- adsorbed RhCl(PF3)2 on Rh(211) with preadsorbed O at 7.9 atoms/nm², supercell area of 1.78 nm²: rev-vdW-DF2 (remark: the surface itself rearranges; the layer rearranges into a higher form than its reference, and a lower one may exist; it may split as it lands) shortest Rh-Rh bond length at the adsorbate/surface interface 2.62 angstrom, minimum adsorbate–surface Cl–Rh distance 2.46 angstrom, minimum adsorbate–surface P–Rh distance 2.46 angstrom, Rh-Cl bond length of the adsorbed species 2.46 angstrom, max. Rh-P bond length (adsorbate) 2.28 angstrom, max. F-P bond length (adsorbate) 1.61 angstrom